Calculated properties

According to rev-vdW-DF2, Sn3SO6 (Cmcm) has a volumetric mass density of 4.725 g/cm³, an average nearest-neighbor distance of 1.856 Å, a cell parameter a of 10.09 Å, a b-axis lattice constant of 11.80 Å, a unit cell dimension c of 5.716 Å and an average distance from the Sn site to its first coordination shell of 2.256 Å. Measurements on Sn3SO6 (orthorhombic) find a density of 4.48 g/cm³.
At the SCAN level, TaNbTiN3 (Amm2, orthorhombic) (in the unit cell of TaNbVN3) shows a DOS within ~0.2 eV of E_F of 0.467 states/eV per atom.